At the r2SCAN+rVV10 level, a surface Zn atom (bonded to 4 O; 1.3 Å below the adsorbate-free surface's top heavy atom; one of 3 alike) beside reacted GaMe3 (split into C2H6Ga (on O) and CH3 (on Zn)) on hydroxylated wz-ZnO(0001) (5.6 μ-OH nm⁻²) (adsorbate coverage of 0.92 per nm²) (remark: the slab has an unscreened polarization field; other products may be lower) shows a shortest Zn-O bond distance of 1.95 Å and a longest Zn–O bond length of 2.12 Å.
At the r2SCAN on HSE06 geometries level, an Al_{Si} center in alpha-quartz silica (space group P3₂21, trigonal) (charge +1, spin 1, about C2 symmetry, nucleus: Si with 4 O at 1.60 to 1.63 Å, 3.87 Å from the atom with the most spin, mean of 2 alike) (remark: HSE06, which gave the structure, may spread the hole too far) shows an integrated spin magnetization in the atom's Voronoi volume of -0.001 electrons.